[r2SCAN meta-GGA] In3Na5O4 (space group No. 8): near-Fermi-level density of states (DOS, window half-width ≈ 0.4 eV) = 0.169 states/eV per atom
[r2SCAN meta-GGA] ZnC12 (space group P6/mmm), on the lattice of LiC12: near-Fermi-level density of states (DOS, window half-width ≈ 0.4 eV) = 0.153 states/eV per atom
[GGA-PBEsol] Ag5CuSn2 (space group No. 6), +2% uniaxial strain along [010]: near-Fermi-level density of states (DOS, window half-width ≈ 0.4 eV) = 0.271 states/eV per atom, tension-positive uniaxial stress = 1.562 GPa
[GGA-PBEsol] TiC (space group No. 71), on the lattice of TiB: near-Fermi-level density of states (DOS, window half-width ≈ 0.4 eV) = 0.168 states/eV per atom
[rSCAN] Pt4GeSi3 (space group No. 26), +2% uniaxial strain along [010] (remark: doubtful: the average over energy may be far from the value at the Fermi level itself, and can even change the other way): near-Fermi-level density of states (DOS, window half-width ≈ 0.4 eV) = 0.246 states/eV per atom
[GGA-PBEsol] Nb2TiMoO8 (space group Pmmm): near-Fermi-level density of states (DOS, window half-width ≈ 0.4 eV) = 0.519 states/eV per atom, spin polarization ratio near the Fermi energy = 9.98 %, largest single-site spin moment (m_max) = 0.441 μB
[r2SCAN meta-GGA] Ti3Ta3Al2C4 (space group No. 156): near-Fermi-level density of states (DOS, window half-width ≈ 0.4 eV) = 0.303 states/eV per atom
[r2SCAN meta-GGA] NiO, atomically thin sheet: near-Fermi-level density of states (DOS, window half-width ≈ 0.4 eV) = 0.593 states/eV per atom, spin polarization ratio near the Fermi energy = -55.27 %, largest single-site spin moment (m_max) = 1.162 μB
[DFT-LDA] TaCo3 (space group No. 166), at 5 GPa: near-Fermi-level density of states (DOS, window half-width ≈ 0.4 eV) = 1.056 states/eV per atom
[GGA-PBE] Pd4GeSi (space group No. 59), at 6 GPa: near-Fermi-level density of states (DOS, window half-width ≈ 0.4 eV) = 0.449 states/eV per atom
[rSCAN] CaCd9Co2 (space group No. 191) (remark: doubtful: the run may have ended in a false, metastable or unconverged electronic or spin state): near-Fermi-level density of states (DOS, window half-width ≈ 0.4 eV) = 0.621 states/eV per atom, largest single-site spin moment (m_max) = 0.000 μB
[GGA-PBEsol] TiV2MoN4 (space group No. 156), P3m1 order with 4% unlike pairs: near-Fermi-level density of states (DOS, window half-width ≈ 0.4 eV) = 0.426 states/eV per atom, total energy with respect to the P3m1 configuration with 9% unlike-atom pairs = 4.341 meV per atom
[optB86b-vdW] Ti6AgAu (space group No. 139): near-Fermi-level density of states (DOS, window half-width ≈ 0.4 eV) = 1.591 states/eV per atom, spin polarization ratio near the Fermi energy = -1.14 %, largest single-site spin moment (m_max) = 0.116 μB
[GGA-PBE] W3MoTe8 (space group No. 6), +2.25% uniaxial strain along [001], other dimensions held: near-Fermi-level density of states (DOS, window half-width ≈ 0.4 eV) = 0.297 states/eV per atom
[GGA-PBE] one-dimensional long-period superstructure PdCu3 (space group P4/mmm): near-Fermi-level density of states (DOS, window half-width ≈ 0.4 eV) = 0.295 states/eV per atom
[optB86b-vdW] W4As3Te2Cl3 (space group No. 6): near-Fermi-level density of states (DOS, window half-width ≈ 0.4 eV) = 0.478 states/eV per atom